Calculated properties

Al3Sc [Pm-3m], Al self-interstitial, in an open site, not as a dumbbell, lowest such form found by PBEsol + dilute-defect thermodynamics with r2SCAN vibrations (remark: not checked against measurements) => base-10 logarithm of the equilibrium number of defects per lattice site at 400 °C in the stoichiometric compound -20.8, log₁₀ of the thermal-equilibrium defect concentration per lattice site at 400 °C for an 0.2 at.% Al excess -18.5, log₁₀ of the thermal-equilibrium defect concentration per lattice site at 400 °C for an 0.2 at.% Sc excess -22.9
Os2Al3 [I4/mmm], Os on Al's site, site of multiplicity 4 and symmetry 4mm by PBEsol + dilute-defect thermodynamics with r2SCAN vibrations (remark: not checked against measurements; uses lower magnetic states in which it wasn't relaxed) => base-10 logarithm of the equilibrium number of defects per lattice site at 400 °C in the stoichiometric compound -14.6, log₁₀ of the thermal-equilibrium defect concentration per lattice site at 400 °C for an 0.2 at.% Al excess -22.9, log₁₀ of the thermal-equilibrium defect concentration per lattice site at 400 °C for an 0.2 at.% Os excess -6.2
Al3Ti [I4/mmm], Al-site vacancy, site of multiplicity 4 and symmetry -4m2, D022 structure by RPBE + dilute-defect thermodynamics with r2SCAN vibrations (remark: the same calculation in r2SCAN missed its lab check on diffusion in compounds) => base-10 logarithm of the equilibrium number of defects per lattice site at 400 °C in the stoichiometric compound -17.0, log₁₀ of the thermal-equilibrium defect concentration per lattice site at 400 °C for an 0.2 at.% Al excess -18.6, log₁₀ of the thermal-equilibrium defect concentration per lattice site at 400 °C for an 0.2 at.% Ti excess -15.4
Pt2Si [I4/mmm], Pt on Si's site by PBEsol + dilute-defect thermodynamics with r2SCAN vibrations (remark: not checked against measurements) => base-10 logarithm of the equilibrium number of defects per lattice site at 400 °C in the stoichiometric compound -19.8, log₁₀ of the thermal-equilibrium defect concentration per lattice site at 400 °C for an 0.2 at.% Pt excess -8.2, log₁₀ of the thermal-equilibrium defect concentration per lattice site at 400 °C for an 0.2 at.% Si excess -36.9